First-principles data

Task: estimate the rMS-RPBEl result for rhombohedral Ta3WSe8 [R-3m, No. 166].
Answer: DOS within ~0.4 eV of EF 0.491 states/eV per atom